DFT results

5-fold site on the GaF₃(011̄2) surface, ligand transfer F* + SiCl3(CH3) → Cl* + SiFCl2(CH3), which hands Cl to a top Ga atom (originally bonded to 5 F), 2.01 nm^2 surface supercell | HSE06-D3(BJ)//r2SCAN+rVV10 (remark: not checked against measurements) | energy of the most strongly bound state found (relative to the separated reactants) -1.47 eV